Simulation summary

crystal & space group & system & theory & result & expt. \\
\hline
PdBeAs & F-43m & - & DFT-r2SCAN & net moment 0.00 μB per atom & - \\
BaBi2Te2Se2 & R-3m & - & rev-vdW-DF2 & net moment 0.00 μB per atom & - \\
melanothallite (Cu2OCl2) & - & - & DFT-r2SCAN & lead of the best altermagnetic order over the best other -1.5 meV per magnetic atom & - \\
CaAl4 & I4/mmm & - & DFT-r2SCAN & energy of formation -0.22 eV per atom & - \\
CdGa2Te2Se2 & C2 & - & DFT-HSE06 & computed band gap 1.92 eV & - \\
NaCuSe2 & I-4m2 & - & DFT-HSE06 & volume 21.7 Å³ per atom & - \\
Ca7NbSi2N9 & P21/m & - & DFT-r2SCAN & computed band gap 2.41 eV & - \\
RbSnAsSe3 & Cm & - & DFT-HSE06 & computed band gap 1.70 eV & - \\
Na3Ni2SbO6 & C2/m & - & DFT-r2SCAN & density 5.19 g/cm³; energy above competing phases -45 meV/atom; cohesive energy 4.33 eV/atom & - \\
PbSeS12 & Cm & - & DFT-PBE & volume 33.7 Å³ per atom & - \\
corundum-type Lu2S3 & - & - & DFT-HSE06 & energy of formation -2.23 eV per atom & - \\
NaBC2O6 & C2221 & - & DFT-HSE06 & computed band gap 7.74 eV & - \\
NaZn2AlS4 & I-4 & - & G0W0 from r2SCAN (with r2SCAN's spin-orbit coupling added) & computed least direct gap by G0W0 with spin-orbit coupling 4.21 eV; computed excess of the least direct gap over the band gap by G0W0 with spin-orbit coupling 0.00 eV & - \\
CaMn4Al8 & I4/mmm & - & DFT-r2SCAN & energy of formation -0.29 eV per atom & - \\
Te8IBr & P1 & - & optB86b-vdW & energy of formation -0.03 eV per atom & - \\
LuAgTe2 & P3m1 & - & r2SCAN+rVV10 & volume 30.6 Å³ per atom & - \\
PbO2 & I41/amd & - & DFT-r2SCAN & net moment 0.00 μB per atom & - \\
La5Ir2 & C2/c & - & DFT-PBE & volume 30.7 Å³ per atom & - \\
Na2MnSnS4 & I-4 & - & DFT-r2SCAN & computed band gap 2.09 eV & NaSn0.5Mn0.5S2 (alloy, trigonal, R-3m): band gap = 0.7 eV \\
ScCu4Al & F-43m & - & DFT-r2SCAN & density 6.62 g/cm³; energy above competing phases -16 meV/atom; cohesive energy 4.17 eV/atom; states at Fermi level 0.12 per eV per atom & - \\
KCr4S8 & P-6m2 & - & DFT-PBEsol & volume 20.4 Å³ per atom & - \\
Ge3As2 & P-3m1 & - & DFT-r2SCAN & volume 24.7 Å³ per atom & - \\
Ta2VS6 & Cm & - & r2SCAN+rVV10 & spin polarisation of a current along its best direction 0.0 %; largest altermagnetic splitting 0.00 eV; mean altermagnetic splitting 0.000 eV & - \\
Ni3InC & Pm-3m & - & DFT-r2SCAN & net moment 0.00 μB per atom & - \\
Ba2AuInO4 & P4/mmm & - & DFT-r2SCAN & net moment 0.00 μB per atom & - \\
YNi3 & R-3m & double counting: fixed, kelvin: 600 & PBEsol+DMFT at 600 K with a fixed double counting, paramagnetic & paramagnet's gap by DMFT 0.0 eV; mass enhancement by DMFT 1.6; electronic heat capacity coefficient γ by DMFT, per formula unit 18.2 mJ/(mol K²); paramagnet's largest lasting local moment along one axis by DMFT 0.1 μB; largest instantaneous local moment along one axis by DMFT 1.02 μB & - \\
YThFe4Ge4 & P4/mmm & double counting: fixed, kelvin: 600 & PBEsol+DMFT at 600 K with a fixed double counting, paramagnetic & paramagnet's gap by DMFT 0.0 eV; mass enhancement by DMFT 1.4; electronic heat capacity coefficient γ by DMFT, per formula unit 26.8 mJ/(mol K²); paramagnet's largest lasting local moment along one axis by DMFT 0.4 μB; largest instantaneous local moment along one axis by DMFT 1.77 μB & - \\
β-MnB & - & transition: Curie & PBE linear response, Monte Carlo & Curie temperature by linear response 811 K & Curie temperature = 562 K \\
K2Cu2Cd(CN)6 & C2/m & - & DFT-r2SCAN & computed band gap 3.02 eV & - \\
FeSc2O4(OH) & R3m & - & DFT-r2SCAN & volume 10.9 Å³ per atom & - \\
KAlSe2 & C2/c & - & HSEsol & computed least direct gap 3.55 eV; density 3.36 g/cm³; energy above competing phases -101 meV/atom & - \\
La2TcO5 & C2/m & - & a learned potential, on a structure that the potential relaxed and DFT didn't & volume by a learned potential, on a structure that it relaxed and DFT didn't 14.94 Å³ per atom; formation energy by a learned potential, on a structure that it relaxed and DFT didn't -2.987 eV per atom; energy above rivals by a learned potential, on a structure that it relaxed and DFT didn't 11 meV per atom & - \\